r2SCAN+rVV10 run on C6H8CoO4 [C2/c, no. 15] finished: H–C nearest-neighbor distance = 1.09 Å, C–O nearest-neighbor distance = 1.25 Å, Co–O nearest-neighbor distance = 2.02 Å
r2SCAN+rVV10 run on C13H8BrClFNO [P-1, no. 2] finished: C–Cl nearest-neighbor distance = 1.74 Å, C–Br nearest-neighbor distance = 1.89 Å
r2SCAN run on Sc6Zn2CN [Fm-3m] finished: Sc–N nearest-neighbor distance = 2.22 Å, Sc–C nearest-neighbor distance = 2.23 Å, Sc–Zn nearest-neighbor distance = 3.14 Å
r2SCAN run on Sc12Ni5Al [Immm, no. 71] finished: nearest-neighbour spacing d(Ni–Ni) = 2.34 Å, Sc–Ni nearest-neighbor distance = 2.49 Å, Sc–Al nearest-neighbor distance = 3.05 Å
r2SCAN run on ScVCu4Zn2 [P4/mmm] finished: Cu–Zn nearest-neighbor distance = 2.53 Å, V–Cu nearest-neighbor distance = 2.53 Å, Sc–Cu nearest-neighbor distance = 2.66 Å
r2SCAN+rVV10 run on C9H13NO6 [P21, no. 4] finished: H–O nearest-neighbor distance = 1.00 Å, C–H nearest-neighbor distance = 1.08 Å, C–O nearest-neighbor distance = 1.21 Å, C–N nearest-neighbor distance = 1.39 Å
r2SCAN+rVV10 run on In2GaF5 [I4mm] finished: Ga–F nearest-neighbor distance = 1.79 Å, In–F nearest-neighbor distance = 2.54 Å
r2SCAN+rVV10 run on MnTaTe5 [Cmcm] finished: Mn–Te nearest-neighbor distance = 2.67 Å, Ta–Te nearest-neighbor distance = 2.82 Å
r2SCAN run on Sc7Cl12 [R3] finished: Sc–Cl nearest-neighbor distance = 2.52 Å
r2SCAN+rVV10 run on ordered Y2Se2.5S0.5 [C2/m, no. 12] finished: Y–Se nearest-neighbor distance = 2.72 Å, Y–S nearest-neighbor distance = 2.89 Å
r2SCAN run on Na6CdO4 [P42/nmc, no. 137] finished: Cd–O nearest-neighbor distance = 2.24 Å, Na–O nearest-neighbor distance = 2.25 Å
r2SCAN run on Hf5Fe4Pt [P4/mmm, no. 123] finished: Hf–Fe nearest-neighbor distance = 2.69 Å, Hf–Pt nearest-neighbor distance = 2.84 Å
r2SCAN run on Y3Co13B2 [P6/mmm, no. 191] finished: Co–B nearest-neighbor distance = 2.05 Å, nearest-neighbour spacing d(Co–Co) = 2.38 Å, Y–B nearest-neighbor distance = 2.89 Å, Y–Co nearest-neighbor distance = 2.89 Å
r2SCAN+rVV10 run on RaAgTeF [P4/nmm] finished: Ra–F nearest-neighbor distance = 2.73 Å, Ag–Te nearest-neighbor distance = 2.89 Å
r2SCAN+rVV10 run on CeTe2S [Cmcm] finished: Ce–S nearest-neighbor distance = 2.82 Å, nearest-neighbour spacing d(Te–Te) = 3.00 Å
r2SCAN run on AgRhF4 [P21/c, no. 14] finished: Rh–F nearest-neighbor distance = 1.97 Å, Ag–F nearest-neighbor distance = 2.30 Å